Simulation summary

| formula | system | method | remark | result |
|---|---|---|---|---|
| Al(CH3CH(CH2)CH3)Cl2* → AlCl2* + CH3CH(CH2)CH3* over the Al/Ru-terminated RuAl (110) surface | - | harmonic transition-state theory on r2SCAN+rVV10//rev-vdW-DF2 | the same calculation in rev-vdW-DF2 missed its lab check on barriers; the slab's lower magnetic state isn't used | log₁₀ of the forward rate constant k_f (s⁻¹) at 200 °C 7.1; log₁₀ of the forward rate constant k_f (s⁻¹) at 300 °C 8.1; log₁₀ of the forward rate constant k_f (s⁻¹) at 400 °C 8.8; log10 k_b (s⁻¹ per site, unit coverages) at 300 °C 7.6; log10 γ at 300 °C, γ = reaction probability per gas-surface collision 0.0 |
| MIM structure with a monoclinic HfO2(010) dielectric, TiN(001) electrodes and 7.5 × 10¹⁴ cm⁻² of excess O | N atom (bonded to 1 N at 1.40 Å and 3 Ti at 2.00 to 2.08 Å; bonded to the added N; in the electrode's outer plane) at interstitial N (in the electrode's outer plane) in a stack | PBEsol ΔSCF on r2SCAN geometries | atoms' shifts narrowly missed their lab check; one small model of the interface; includes a wider rearrangement of the stack | N 1s BE shift vs. the same atom without the defect 1.10 eV; contribution of initial-state effects to the nitrogen 1s XPS shift compared with the same atom without the defect 0.74 eV; core-hole screening contribution to the N 1s shift with respect to the same atom in the absence of the defect 0.36 eV |